With HSE06, we obtain for F_i in anatase (TiO2) (chemical potentials referenced to the elemental phases) (remark: a lower state may be missing; the guest may have taken a host atom's site; not checked against measurements) a defect formation energy with E_F halfway between the VBM and CBM of -0.62 eV, a stable charge state q at midgap E_F of 1 e, a defect formation energy at the valence band maximum (q = +3) of -3.97 eV, a defect formation energy at the valence band maximum (q = +2) of -3.48 eV and a defect formation energy at the valence band maximum (q = +1) of -2.46 eV.
Calculations on Ta_i in alpha-Ga2O3 (chemical potentials referenced to the elemental phases) with HSE06 (remark: a lower state may be missing; an unsure finite-size correction; a hybrid suits this metal reservoir poorly; not checked against measurements) yield a defect formation energy with E_F halfway between the VBM and CBM of -1.67 eV, a stable charge state q at midgap E_F of 5 e and a defect formation energy at the valence band maximum (q = +5) of -13.27 eV.
Calculations on N on P's site in In4AsP3 (P-43m) (an ordered alloy, with the pure elements as reservoirs) with HSE06 (remark: not checked against measurements) yield a defect formation energy with E_F halfway between the VBM and CBM of 1.73 eV, a stable charge state q at midgap E_F of 0.00 e and a defect formation energy at the valence band maximum (q = 0) of 1.73 eV.
With r2SCAN+rVV10 with HSE06 band edges, we obtain for Sb_In in AlIn3As4 (No. 215) (atomically ordered alloy, each species in equilibrium with its pure elemental phase) (remark: not checked against measurements) a defect formation energy with E_F halfway between the VBM and CBM of 1.68 eV and a stable charge state q at midgap E_F of 2 e.
With HSE06, we obtain for interstitial P in Dy2O3 (Ia-3) (with the pure elements as reservoirs) (remark: a lower state may be missing; the guest's 4f shell is frozen; not checked against measurements) a defect formation energy with E_F halfway between the VBM and CBM of 2.27 eV, a stable charge state q at midgap E_F of 3 e, a defect formation energy at the valence band maximum (q = +3) of -5.93 eV, a defect formation energy at the valence band maximum (q = +1) of 0.72 eV, a defect formation energy at the valence band maximum (q = -1) of 8.16 eV and a defect formation energy at the valence band maximum (q = -3) of 16.31 eV.
With r2SCAN with HSE06 band edges, we obtain for K_i in t-ZrO2 (chemical potentials referenced to the elemental phases) (remark: a lower state may be missing; not checked against measurements) a defect formation energy with E_F halfway between the VBM and CBM of 4.46 eV and a stable charge state q at midgap E_F of 1 e.
With r2SCAN with HSE06 band edges, we obtain for Er on In's site in bixbyite In2O3 (Ia-3) (on the 24d site with 6 O neighbours at a mean 2.19 Å, with the pure elements as reservoirs) (remark: the guest's 4f shell is frozen; not checked against measurements) a defect formation energy with E_F halfway between the VBM and CBM of -4.66 eV and a stable charge state q at midgap E_F of 0.00 e.
Calculations on Rh_La in hexagonal La2O3 (chemical potentials referenced to the elemental phases) with HSE06 (remark: a hybrid suits this metal reservoir poorly; not checked against measurements) yield a defect formation energy with E_F halfway between the VBM and CBM of 7.63 eV, a stable charge state q at midgap E_F of -1 e, a defect formation energy at the valence band maximum (q = +5) of 3.19 eV, a defect formation energy at the valence band maximum (q = +2) of 5.45 eV, a defect formation energy at the valence band maximum (q = 0) of 8.08 eV and a defect formation energy at the valence band maximum (q = -1) of 10.27 eV.
Calculations on Cu on B's site in h-BN (with the pure elements as reservoirs) with rev-vdW-DF2 with HSE06 band edges (remark: not converged with the cell's size; not checked against measurements) yield a defect formation energy with E_F halfway between the VBM and CBM of 7.61 eV and a stable charge state q at midgap E_F of 0.00 e.
Calculations on K_i in inverse spinel SnZn2O4 (No. 91) (chemical potentials referenced to the elemental phases) with HSE06 (remark: a lower state may be missing; not checked against measurements) yield a defect formation energy with E_F halfway between the VBM and CBM of 1.32 eV, a stable charge state q at midgap E_F of 1 e and a defect formation energy at the valence band maximum (q = +1) of -0.34 eV.
Calculations on Si_Al in Al7ScN8 (No. 8) (chemically ordered alloy, 4b position with a first shell of 4 N at a mean radius of 1.89 Å, each μ fixed at its elemental-phase value) with HSE06 (remark: a lower state may be missing; not checked against measurements) yield a defect formation energy with E_F halfway between the VBM and CBM of 0.41 eV, a stable charge state q at midgap E_F of 1 e, a defect formation energy at the valence band maximum (q = +1) of -2.28 eV, a defect formation energy at the valence band maximum (q = 0) of 2.88 eV and a defect formation energy at the valence band maximum (q = -1) of 8.12 eV.
With r2SCAN with HSE06 band edges, we obtain for Ge_Y in C-type Y2O3 (8a site, 6-fold coordinated by O, average neighbour distance 2.28 Å, with elemental reservoirs) (remark: not checked against measurements) a defect formation energy with E_F halfway between the VBM and CBM of 6.44 eV and a stable charge state q at midgap E_F of 1 e.
Calculations on Ba on Si's site in Si2ON2 (Cmc21) (with the pure elements as reservoirs) with rev-vdW-DF2 with HSE06 band edges (remark: not converged with the cell's size; not checked against measurements) yield a defect formation energy with E_F halfway between the VBM and CBM of 4.99 eV and a stable charge state q at midgap E_F of -2 e.
Calculations on Ti_i in ferroelectric orthorhombic HfO2 (chemical potentials referenced to the elemental phases) with HSE06 (remark: a lower state may be missing; a hybrid suits this metal reservoir poorly; not checked against measurements) yield a defect formation energy with E_F halfway between the VBM and CBM of 1.38 eV, a stable charge state q at midgap E_F of 3 e, a defect formation energy at the valence band maximum (q = +4) of -10.37 eV, a defect formation energy at the valence band maximum (q = +3) of -7.73 eV, a defect formation energy at the valence band maximum (q = +2) of -4.42 eV and a defect formation energy at the valence band maximum (q = +1) of -0.05 eV.
Calculations on Al_i in cubic GaAs (chemical potentials referenced to the elemental phases) with HSE06 (remark: a lower state may be missing; the guest may have taken a host atom's site; not checked against measurements) yield a defect formation energy with E_F halfway between the VBM and CBM of 2.26 eV, a stable charge state q at midgap E_F of 1 e and a defect formation energy at the valence band maximum (q = +1) of 1.58 eV.
With HSE06, we obtain for interstitial N in zinc-blende AlAs (F-43m) (with the pure elements as reservoirs) (remark: a lower state may be missing; not checked against measurements) a defect formation energy with E_F halfway between the VBM and CBM of 2.12 eV, a stable charge state q at midgap E_F of 0.00 e, a defect formation energy at the valence band maximum (q = +1) of 1.86 eV, a defect formation energy at the valence band maximum (q = 0) of 2.12 eV, a defect formation energy at the valence band maximum (q = -1) of 3.33 eV and a defect formation energy at the valence band maximum (q = -3) of 6.74 eV.
Calculations on Ti_i in w-AlN (chemical potentials referenced to the elemental phases) with HSE06 (remark: a lower state may be missing; a hybrid suits this metal reservoir poorly; not checked against measurements) yield a defect formation energy with E_F halfway between the VBM and CBM of 5.36 eV, a stable charge state q at midgap E_F of 2 e, a defect formation energy at the valence band maximum (q = +4) of -3.24 eV, a defect formation energy at the valence band maximum (q = +3) of -2.46 eV, a defect formation energy at the valence band maximum (q = +2) of -0.23 eV and a defect formation energy at the valence band maximum (q = +1) of 3.47 eV.
Calculations on Zn_Ga in zinc-blende GaSb (chemical potentials referenced to the elemental phases) with HSE06 (remark: an unsure finite-size correction; not checked against measurements) yield a defect formation energy with E_F halfway between the VBM and CBM of 0.15 eV, a stable charge state q at midgap E_F of -1 e and a defect formation energy at the valence band maximum (q = -1) of 0.59 eV.
Calculations on H_Se in antimonselite (Sb2Se3) (substitutional on Wyckoff site 4c, surrounded by 3 antimony atoms at a mean 2.87 Å, atoms taken from and returned to the pure elements) with rev-vdW-DF2 with HSE06 band edges (remark: not checked against measurements) yield a defect formation energy with E_F halfway between the VBM and CBM of 1.31 eV and a stable charge state q at midgap E_F of 1 e.
Calculations on Gd on Si's site in ZrSiO4 (I41/amd) (with the pure elements as reservoirs) with r2SCAN with HSE06 band edges (remark: not converged with the cell's size; the guest's 4f shell is frozen; not checked against measurements) yield a defect formation energy with E_F halfway between the VBM and CBM of 3.53 eV and a stable charge state q at midgap E_F of -1 e.
With HSE06, we obtain for C_i in argutite (GeO2) (chemical potentials referenced to the elemental phases) (remark: a lower state may be missing; not checked against measurements) a defect formation energy with E_F halfway between the VBM and CBM of 3.64 eV, a stable charge state q at midgap E_F of 4 e, a defect formation energy at the valence band maximum (q = +4) of -3.97 eV, a defect formation energy at the valence band maximum (q = +2) of -0.16 eV and a defect formation energy at the valence band maximum (q = 0) of 6.68 eV.
Calculations on Gd_In in Al7InN8 (No. 8) (atomically ordered alloy, each species in equilibrium with its pure elemental phase) with rev-vdW-DF2 with HSE06 band edges (remark: the guest's 4f shell is frozen; not checked against measurements) yield a defect formation energy with E_F halfway between the VBM and CBM of -1.52 eV and a stable charge state q at midgap E_F of 0.00 e.
Calculations on Sn on La's site in rhombohedral LaAlO3 (R-3c) (with the pure elements as reservoirs) with HSE06 (remark: a hybrid suits this metal reservoir poorly; not checked against measurements) yield a defect formation energy with E_F halfway between the VBM and CBM of 7.26 eV, a stable charge state q at midgap E_F of -1 e, a defect formation energy at the valence band maximum (q = +1) of 5.18 eV and a defect formation energy at the valence band maximum (q = -1) of 9.97 eV.
Calculations on Pt_Si in beta-Si3N4 (chemical potentials referenced to the elemental phases) with HSE06 (remark: a hybrid suits this metal reservoir poorly; not checked against measurements) yield a defect formation energy with E_F halfway between the VBM and CBM of 8.11 eV, a stable charge state q at midgap E_F of -1 e, a defect formation energy at the valence band maximum (q = +1) of 8.09 eV, a defect formation energy at the valence band maximum (q = 0) of 8.93 eV, a defect formation energy at the valence band maximum (q = -1) of 10.99 eV and a defect formation energy at the valence band maximum (q = -2) of 14.21 eV.